First-principles data

r2SCAN gives Ag5Se2F2 (C2/m) an imaginary dielectric function ε2 (interband only) at 3 eV of 6.0 and an imaginary dielectric function ε2 (interband only) at 5 eV of 5.7.

r2SCAN gives SnAg5Sr6 (Cmmm, #65) an imaginary dielectric function ε2 (interband only) at 3 eV of 6.1 and an imaginary dielectric function ε2 (interband only) at 5 eV of 3.8.

r2SCAN predicts that Mo2Si (I4/mcm, #140) has an imaginary dielectric function ε2 (interband only) at 3 eV of 19 and an imaginary dielectric function ε2 (interband only) at 5 eV of 11.

r2SCAN predicts that RhRuMnSb (F-43m, #216) has an imaginary dielectric function ε2 (interband only) at 0.5 eV of 15, an imaginary dielectric function ε2 (interband only) at 0.75 eV of 19, an imaginary dielectric function ε2 (interband only) at 1 eV of 14, an imaginary dielectric function ε2 (interband only) at 1.25 eV of 15, an imaginary dielectric function ε2 (interband only) at 1.5 eV of 16 and an imaginary dielectric function ε2 (interband only) at 2 eV of 16.

r2SCAN predicts that Ga9Rh2Mg3 (Immm, #71) has an imaginary dielectric function ε2 (interband only) at 0.5 eV of 64, an imaginary dielectric function ε2 (interband only) at 0.75 eV of 45, an imaginary dielectric function ε2 (interband only) at 1 eV of 37, an imaginary dielectric function ε2 (interband only) at 1.25 eV of 30, an imaginary dielectric function ε2 (interband only) at 1.5 eV of 30 and an imaginary dielectric function ε2 (interband only) at 2 eV of 30.

r2SCAN gives Hf5Mg (P-62m, #189) an imaginary dielectric function ε2 (interband only) at 3 eV of 16 and an imaginary dielectric function ε2 (interband only) at 5 eV of 6.0.

r2SCAN gives CuPd2Zr (Pmmn, #59) an imaginary dielectric function ε2 (interband only) at 3 eV of 18 and an imaginary dielectric function ε2 (interband only) at 5 eV of 10.

r2SCAN predicts that Zn2Ag3Mg2 (C2/m, #12) has an imaginary dielectric function ε2 (interband only) at 0.5 eV of 75, an imaginary dielectric function ε2 (interband only) at 0.75 eV of 54, an imaginary dielectric function ε2 (interband only) at 1 eV of 26, an imaginary dielectric function ε2 (interband only) at 1.25 eV of 14, an imaginary dielectric function ε2 (interband only) at 1.5 eV of 13 and an imaginary dielectric function ε2 (interband only) at 2 eV of 19.

r2SCAN predicts that Zn2Au3La2 (Cmcm, #63) has an imaginary dielectric function ε2 (interband only) at 0.5 eV of 114, an imaginary dielectric function ε2 (interband only) at 0.75 eV of 65, an imaginary dielectric function ε2 (interband only) at 1 eV of 45, an imaginary dielectric function ε2 (interband only) at 1.25 eV of 30, an imaginary dielectric function ε2 (interband only) at 1.5 eV of 20 and an imaginary dielectric function ε2 (interband only) at 2 eV of 14.

r2SCAN gives B2 MoW (Pm-3m, #221) an imaginary dielectric function ε2 (interband only) at 3 eV of 25 and an imaginary dielectric function ε2 (interband only) at 5 eV of 26.

r2SCAN gives ScMgZn2 (Fm-3m) an imaginary dielectric function ε2 (interband only) at 0.5 eV of 11, an imaginary dielectric function ε2 (interband only) at 0.75 eV of 15, an imaginary dielectric function ε2 (interband only) at 1 eV of 29, an imaginary dielectric function ε2 (interband only) at 1.25 eV of 33, an imaginary dielectric function ε2 (interband only) at 1.5 eV of 19 and an imaginary dielectric function ε2 (interband only) at 2 eV of 12.

r2SCAN gives Ga3Zn4Ca2Ge (P-4m2, #115) an imaginary dielectric function ε2 (interband only) at 0.5 eV of 48, an imaginary dielectric function ε2 (interband only) at 0.75 eV of 30, an imaginary dielectric function ε2 (interband only) at 1 eV of 19, an imaginary dielectric function ε2 (interband only) at 1.25 eV of 12, an imaginary dielectric function ε2 (interband only) at 1.5 eV of 19 and an imaginary dielectric function ε2 (interband only) at 2 eV of 17.

r2SCAN gives SnPd7As2Te2 (I4/mmm, #139) an imaginary dielectric function ε2 (interband only) at 3 eV of 8.4 and an imaginary dielectric function ε2 (interband only) at 5 eV of 5.2.

r2SCAN gives AuSb2As (R-3m, #166) an imaginary dielectric function ε2 (interband only) at 3 eV of 5.1 and an imaginary dielectric function ε2 (interband only) at 5 eV of 1.9.

r2SCAN predicts that Cu2Rh2La3Si4 (Immm, #71) has an imaginary dielectric function ε2 (interband only) at 0.5 eV of 46, an imaginary dielectric function ε2 (interband only) at 0.75 eV of 30, an imaginary dielectric function ε2 (interband only) at 1 eV of 30, an imaginary dielectric function ε2 (interband only) at 1.25 eV of 21, an imaginary dielectric function ε2 (interband only) at 1.5 eV of 18 and an imaginary dielectric function ε2 (interband only) at 2 eV of 13.

r2SCAN gives AlZn5Cu4 (C2/m, #12) an imaginary dielectric function ε2 (interband only) at 3 eV of 11 and an imaginary dielectric function ε2 (interband only) at 5 eV of 5.1.

r2SCAN gives AuPd3Ca2Sb4 (P-4m2, #115) an imaginary dielectric function ε2 (interband only) at 0.5 eV of 84, an imaginary dielectric function ε2 (interband only) at 0.75 eV of 43, an imaginary dielectric function ε2 (interband only) at 1 eV of 34, an imaginary dielectric function ε2 (interband only) at 1.25 eV of 22, an imaginary dielectric function ε2 (interband only) at 1.5 eV of 13 and an imaginary dielectric function ε2 (interband only) at 2 eV of 7.2.

r2SCAN predicts that AuRu2Y3 (P4/mmm, #123) has an imaginary dielectric function ε2 (interband only) at 3 eV of 9.8 and an imaginary dielectric function ε2 (interband only) at 5 eV of 8.7.

r2SCAN predicts that Pd4Mg2ScCa (R-3m, #166) has an imaginary dielectric function ε2 (interband only) at 0.5 eV of 119, an imaginary dielectric function ε2 (interband only) at 0.75 eV of 34, an imaginary dielectric function ε2 (interband only) at 1 eV of 12, an imaginary dielectric function ε2 (interband only) at 1.25 eV of 6.8, an imaginary dielectric function ε2 (interband only) at 1.5 eV of 4.8 and an imaginary dielectric function ε2 (interband only) at 2 eV of 7.1.

r2SCAN predicts that Ga8Mg3 (C2/m, #12) has an imaginary dielectric function ε2 (interband only) at 3 eV of 11 and an imaginary dielectric function ε2 (interband only) at 5 eV of 2.2.

r2SCAN predicts that BaMgRhSi (P4/nmm) has an imaginary dielectric function ε2 (interband only) at 3 eV of 9.1 and an imaginary dielectric function ε2 (interband only) at 5 eV of 3.9.

r2SCAN+U predicts that Al2MnAsO8 (Cmmm, #65) has an imaginary dielectric function ε2 (interband only) at 3 eV of 3.0 and an imaginary dielectric function ε2 (interband only) at 5 eV of 4.1.

r2SCAN+rVV10 predicts that RhPtS4 (C2/m, #12) has an imaginary dielectric function ε2 (interband only) at 0.5 eV of 6.2, an imaginary dielectric function ε2 (interband only) at 0.75 eV of 12, an imaginary dielectric function ε2 (interband only) at 1 eV of 21, an imaginary dielectric function ε2 (interband only) at 1.25 eV of 19, an imaginary dielectric function ε2 (interband only) at 1.5 eV of 13 and an imaginary dielectric function ε2 (interband only) at 2 eV of 13.

r2SCAN predicts that Rh4SrB4 (P42/n, #86) has an imaginary dielectric function ε2 (interband only) at 0.5 eV of 16, an imaginary dielectric function ε2 (interband only) at 0.75 eV of 15, an imaginary dielectric function ε2 (interband only) at 1 eV of 22, an imaginary dielectric function ε2 (interband only) at 1.25 eV of 24, an imaginary dielectric function ε2 (interband only) at 1.5 eV of 19 and an imaginary dielectric function ε2 (interband only) at 2 eV of 19.